Calculated properties

## Hf3Ti2S2Se8 [C2/m], sheet, 1 layer
rVV10 results
electron affinity (EA): 5.45 eV

## LaH2Cl, nanosheet
WC results
electron affinity (EA): 3.98 eV

## SrPt3Ga2 [P6/mmm, No. 191], neutral Sr monovacancy (V(Sr)), 36-atom supercell, referenced to the pure elements
HSE06 hybrid DFT results
remark: doubtful: it includes the strain energy of another functional's geometry
E_form: 3.16 eV

## Zr2Ni2Ag [P4/mbm, No. 127]
DFT (PBEsol) results
near-Fermi-level density of states (DOS, window half-width ≈ 0.4 eV): 0.755 states/eV per atom

## Hf2Pd9Sn [P4/mmm], Au substituting for Pd (site 1 of 4), 1 in 18
vdW-DF3-opt2 results
remark: doubtful: it includes the strain energy of another functional's geometry
ΔE_sub: 0.78 eV

## majindeite (Mg2Mo3O8), Bi incorporated on the Mo sublattice (Bi(Mo)), site fraction 1/6
DFT-LDA results
remark: doubtful: it includes the strain energy of another functional's geometry
ΔE_sub: 5.65 eV

## GaIn3SbP2As [Cm, No. 8]
vdW-DF results
remark: doubtful: it includes the strain energy of another functional's geometry
energy of mixing ΔE_mix (reference states: GaIn3P3As and GaIn3Sb3As, both in space group Pm): 29.02 meV atom⁻¹

## SrO, (10-11) slab, ~15 Å thick
HSE12 results
electron affinity (EA): 2.11 eV

## HfNi4Au [F-43m, No. 216], neutral Au-on-Ni antisite (Au(Ni)), 24-atom supercell, referenced to the pure elements
r2SCAN+rVV10 results
remark: doubtful: it includes the strain energy of another functional's geometry
E_form: 0.65 eV

## TiTa5Al2C4 [P-3m1, No. 164], neutral Ta-on-Al antisite (Ta(Al)), 48-atom supercell, referenced to the pure elements
r2SCAN+SOC results
remark: doubtful: it includes the strain energy of another functional's geometry
E_form: 1.20 eV

## CdZn3Se2Te2 [R3m, No. 160], (11-20) facet, thickness t = 6.3 Å
vdW-DF3-opt1 results
VBM depth below vacuum: 5.61 eV

## Ba2ScZrO6 [Fm-3m, No. 225], Mo incorporated on the Zr sublattice (Mo(Zr)), site fraction 1/4
r2SCAN+rVV10 results
spin polarization near EF: -28.19 %
total magnetization of the cell: 1.825 Bohr magnetons
largest single-site spin moment (m_max): 0.147 Bohr magnetons

## Cd6Hg2PS7 [Imm2, No. 44], pair in the far arrangement
TM results
computed widest DOS gap near the Fermi level EF: 0.613 eV
computed HOMO-LUMO gap: 0.000 eV

## Mn3Fe6Co2Ni4 [P-1]
r2SCAN meta-GGA results
remark: doubtful
energy of mixing ΔE_mix (reference states: MnFe2Co2 and MnFe2Ni2, both in space group R-3m): 4.965 meV atom⁻¹

## Zr5BN4 [I4/m, No. 87]
PET-MAD-S 1.6 (machine-learned potential) results
polycrystalline shear modulus in the Voigt-Reuss-Hill approximation: 152.6 GPa
Hill-averaged Young's modulus: 372.2 GPa
elastic constant C11: 461.6 GPa
elastic constant C12: 114.3 GPa
elastic constant C13: 86.31 GPa
elastic constant C33: 490.9 GPa

## MgBeSi2As4 [I-4], In substituting for Si (site 2 of 2), 1 in 10
r2SCAN+D3(BJ) results
ΔE_sub: 0.33 eV

## La2IrAg [R-3m, No. 166], (10-10) facet, thickness t = 12.1 Å
r2SCAN meta-GGA results
average distance from each atom to its closest neighbor: 2.878 angstrom
extent of the slab's atomic coordinates along the surface normal: 11.38 angstrom
smallest interatomic separation: 2.724 angstrom

## Mg3Gd [Fm-3m], (110) surface, 7.7 Å film
LDA (VWN) results
remark: not the ground state; doubtful: it includes the strain energy of another functional's geometry
γ_surf: 0.99 J m⁻²

## Ag2PdO2 [C2/m], (110) surface, 11.3 Å film
HSE06 hybrid DFT results
VBM depth below vacuum: 6.07 eV

## NbW3Ni4Ge4 [Pm, No. 6]
DFT-LDA results
remark: doubtful: it includes the strain energy of another functional's geometry
formation energy: -0.23 eV/atom

## Hf2NbS3Te3 [P3m1, No. 156]
HSE12 results
near-Fermi-level density of states (DOS, window half-width ≈ 0.4 eV): 0.313 states/eV per atom

## TaNiGe [Pnma, No. 62], (001) facet, thickness t = 7.1 Å
HSE06 hybrid DFT results
near-Fermi-level density of states (DOS, window half-width ≈ 0.2 eV): 0.502 states/eV per atom

## Fe5Co4Si3 [Imm2]
r2SCAN meta-GGA results
net spin moment: 1.34 μ_B/atom

## TiVCrMn [F-43m, No. 216]
MS-PBEl results
near-Fermi-level density of states (DOS, window half-width ≈ 0.4 eV): 1.210 states/eV per atom

## Ti2Pt9Ge [P4/mmm, No. 123], neutral Ti monovacancy (V(Ti)), 24-atom supercell, referenced to the pure elements
SCAN results
remark: doubtful: it includes the strain energy of another functional's geometry
E_form: 3.81 eV

## MgZrPd2, (110) film, about 9 Å thick, with Sn for the outermost Mg
DFT-LDA results
remark: doubtful
near-Fermi-level density of states (DOS, window half-width ≈ 0.2 eV): 0.701 states/eV per atom

## KNa2YCl6 [R3, No. 146], O incorporated on the Cl sublattice (O(Cl)) (site 1 of 2), site fraction 1/18
r2SCAN+D3(BJ)-ATM results
remark: doubtful: it includes the strain energy of another functional's geometry
ΔE_sub: 2.33 eV

## Nb2Mo3 [P4/mmm, No. 123]
r2SCAN meta-GGA results
near-Fermi-level density of states (DOS, window half-width ≈ 0.4 eV): 0.586 states/eV per atom

## Ag23AuSn8 [P4/mmm, No. 123]
r2SCAN meta-GGA results
remark: doubtful
near-Fermi-level density of states (DOS, window half-width ≈ 0.4 eV): 0.275 states/eV per atom

## Ca3MgO4 [Cmmm, No. 65], In incorporated on the Mg sublattice (In(Mg)), site fraction 1/4
HSE06 hybrid DFT results
computed widest DOS gap near the Fermi level EF: 3.035 eV
computed HOMO-LUMO gap: 0.671 eV
total magnetization of the cell: 1 Bohr magnetons
largest single-site spin moment (m_max): 0.383 Bohr magnetons

## SrZn2Ge2 [P4/nmm, No. 129], (100) facet, thickness t = 6.5 Å
HSE12s results
remark: doubtful
near-Fermi-level density of states (DOS, window half-width ≈ 0.2 eV): 0.381 states/eV per atom

## RbMgBi [P4/nmm]
HSE06 hybrid DFT results
computed widest DOS gap near the Fermi level EF: 0.888 eV
computed HOMO-LUMO gap: 0.888 eV